DFT results

| Formula | Space group | Method | Result | lab value |
|---|---|---|---|---|
| BiGaO2(CO3) | Pnma | r2SCAN+rVV10 | density 6.77 g/cm³; cohesive energy 5.13 eV/atom | - |
| hexagonal Cu3P | - | r2SCAN+rVV10 | energy of formation 0.0 eV per atom | formation enthalpy = -151.5 kJ/mol (298 K) |
| RuHfZnO6 | P-31c | r2SCAN | volume 11 Å³ per atom | - |
| Al3CuMn8B8 | P2/m | r2SCAN | net moment 0.0 μB per atom | - |
| MnAs | R-3m | r2SCAN | net moment 1.9 μB per atom | MnAs (NiAs type, P63/mmc): saturation moment per atom = 1.7 μB (extrapolated to 0 K, magnetization) |
| MnFeN | P31m | LDA | volume 9 Å³ per atom | - |
| PtAu2CrO6 | Pc | r2SCAN+U | volume 12 Å³ per atom | - |
| Al2MnCaO6 | C2/m | r2SCAN+U+rVV10 | volume 11 Å³ per atom | - |
| Na2OsF7 | P-1 | r2SCAN+rVV10 | density 4.28 g/cm³; energy above competing phases 29 meV/atom; cohesive energy 4.16 eV/atom | - |
| OsCr2CsO6 | P312 | r2SCAN with spin-orbit coupling in second variation | orbital moment of the most magnetic atom in r2SCAN -0.025 μB | - |
| PtTe | R-3m | r2SCAN | net moment 0.0 μB per atom | - |
| Hg2TeSe | Cmmm | r2SCAN+rVV10 | energy of formation -0.1 eV per atom | - |
| H3O2Fe2As3F20 | C2/m | r2SCAN+U+rVV10 | bulk modulus 9 GPa | - |
| Ni2YF7 | I4122 | r2SCAN+U | net moment 0.0 μB per atom | - |
| In3As5O12 | I-43m | r2SCAN+rVV10 | density 5.64 g/cm³; energy above competing phases 8 meV/atom; cohesive energy 4.39 eV/atom | - |
| Ag2NbO3 | C2/m | r2SCAN | energy of formation -1.6 eV per atom | - |